When Al3Ga3Sb2PAs3 [No. 8] (ε_[100] = -1.5%, uniaxial) is calculated with PBEsol0, the calculated E_g^dir is 2.409 eV.
We ran HSE06+D3(BJ) on C7H10N2O2 [No. 2] (at 4 GPa) and found that its calculated E_g^dir is 5.620 eV.
We ran r2SCAN+D3(BJ)-ATM on Cd3Zn5S6Te2 [P3m1] (-0.8% biaxial strain in the (0001) plane) and found that its calculated E_g^dir is 0.660 eV.
When SnPb4STe4 [No. 166] is calculated with hybrid DFT (HSE06), the calculated E_g^dir is 0.813 eV.